First-principles data

uncovered (110) face of molybdenum, surface Mo atom (bonded to 10 Mo, and to 3 C and Pt of the adsorbate; 0.2 Å above the adsorbate-free surface's top heavy atom) beside the adsorbed product of the step Pt(MeCp)Me3 → Pt(MeCp)Me2* + Me*, adsorbed at an areal density of 0.89/nm² / r2SCAN ΔSCF on r2SCAN+rVV10 geometries (remark: its lab check passed, but had no case like this; the product may have lower forms) / Mo 3d5/2 XPS peak position on a Fermi-referenced binding-energy scale calibrated with one measured line: 228.20 eV / Mo 3d5/2 CLS relative to the substrate component: 0.30 eV / initial-state contribution to the Mo 3d5/2 core-level shift relative to the substrate peak: 0.39 eV / final-state contribution to the Mo 3d5/2 core-level shift relative to the substrate peak: -0.09 eV